## BN (F-43m), Mg on B's site next to a vacancy of N, charge +1, spin 1/2, about C3v symmetry, nucleus: B with 4 N at 1.54 to 1.61 Å, 2.36 Å from the atom with the most spin, mean of 3 alike
HSE06 results
C_Q(¹¹B): 0.80 MHz
asymmetry parameter η: 0.26
integrated spin magnetization in the atom's Voronoi volume: 0.006 electrons
PAW-sphere s spin population of the atom: 0.001 electrons
p-orbital spin population in the atom's PAW sphere: 0.003 electrons